Computed values

Formula	Symmetry	Theory	Remark	net magnetization [Bohr magnetons per atom]
GaMo4Se8	F-43m	DFT (r2SCAN)	-	0.1
V<sub>6</sub>NiRu<sub>5</sub> intermetallic	Imm2	DFT (r2SCAN)	-	0.0
calcium plutonium titanium nitride (Ca<sub>3</sub>Pu<sub>2</sub>TiN<sub>6</sub>)	Cm	DFT (r2SCAN)	-	0.7
Sr<sub>8</sub>PdGa<sub>2</sub> intermetallic	C2/m	r2SCAN+rVV10	-	0.0
cesium uranium sulfide (Cs<sub>4</sub>U<sub>3</sub>S<sub>10</sub>)	Cmcm	r2SCAN+rVV10	-	0.0
Sr<sub>3</sub>Ca<sub>2</sub>Au<sub>2</sub> intermetallic	C2/m	DFT (r2SCAN)	-	0.0
bismuth tungsten oxide (BiW<sub>4</sub>O<sub>12</sub>)	Fmmm	r2SCAN+U	-	0.0
yttrium aluminum silicide (Y<sub>5</sub>AlSi<sub>2</sub>)	I4/mcm	DFT (r2SCAN)	-	0.0
Ag<sub>2</sub>HgHF<sub>6</sub>	Pc	DFT (r2SCAN)	-	0.1
anti-CdCl2-type Y<sub>2</sub>C	-	rev-vdW-DF2	-	0.1
magnesium vanadium oxide (MgVO<sub>3</sub>)	P-1	r2SCAN+U	-	0.0
rubidium neptunium oxide (Rb<sub>4</sub>NpO<sub>6</sub>)	R-3c	DFT (r2SCAN)	-	0.0
cobalt rhodium tantalum oxide (CoRhTaO<sub>6</sub>)	P4<sub>2</sub>nm	r2SCAN+U	-	0.1
potassium nickel cobalt fluoride (KNiCoF<sub>6</sub>)	C2	r2SCAN+U	-	0.0
La<sub>6</sub>SiP<sub>4</sub>	Cmcm	r2SCAN+rVV10	-	0.0
Ce<sub>2</sub>H<sub>4</sub>Se	R-3m	DFT (r2SCAN)	-	0.3
cesium aluminum sulfide (Cs<sub>6</sub>AlS<sub>4</sub>)	P6<sub>3</sub>mc	r2SCAN+rVV10	-	0.0
Fe<sub>3</sub>(AsO<sub>4</sub>)<sub>2</sub>(O<sub>2</sub>)<sub>4</sub>	P1	r2SCAN+U	-	0.0
cesium iodide (Cs<sub>6</sub>I<sub>5</sub>)	C2/m	r2SCAN+rVV10	-	0.0
Ba<sub>8</sub>IrAu<sub>2</sub> intermetallic	C2/m	r2SCAN+rVV10	-	0.0
cobalt vanadium oxide (CoV<sub>3</sub>O<sub>8</sub>)	P1	r2SCAN+U	-	0.1
Ce2CdO2Se2	P42/nmc	DFT (r2SCAN)	-	0.3
lanthanum copper oxide (LaCu<sub>2</sub>O<sub>4</sub>)	I4<sub>1</sub>/a	DFT (r2SCAN)	-	0.0
strontium lead nitride (Sr<sub>9</sub>Pb<sub>3</sub>N<sub>2</sub>)	P-3m1	DFT (r2SCAN)	-	0.1
Ca<sub>5</sub>Al intermetallic	C2/m	DFT (r2SCAN)	-	0.0
zirconium chloride (ZrCl<sub>3</sub>)	P6<sub>3</sub>/mcm	revPBE	it relaxed far from the starting structure	0.0
Ba<sub>4</sub>MgGa<sub>3</sub> intermetallic	Pmm2	DFT (r2SCAN)	-	0.0
thallium strontium iron bromide (TlSrFe<sub>2</sub>Br<sub>8</sub>)	P1	r2SCAN+U+rVV10	-	0.0
Sr<sub>6</sub>ZnIn intermetallic	I4/mmm	DFT (r2SCAN)	-	0.0
elpasolite Cs<sub>2</sub>NaPuCl<sub>6</sub>	-	r2SCAN+rVV10	-	0.5
strontium ruthenium oxide (Sr<sub>3</sub>Ru<sub>2</sub>O<sub>9</sub>)	P-1	DFT (r2SCAN)	-	0.1
BaRh(SO4)2	P-1	DFT (r2SCAN)	-	0.0